{"compound": "WSSe", "space_group": "P-6m2", "system": "Fe substituting for W (next to 6 S), 1 in 8", "method": "PET-OMat-S+D3(BJ) (machine-learned potential)", "ΔE_sub [eV]": 2.4}
{"compound": "Nb1 Se4 V1", "space_group": "C2/m", "method": "rVV10", "magnetic moment per atom [μB per atom]": 0.3}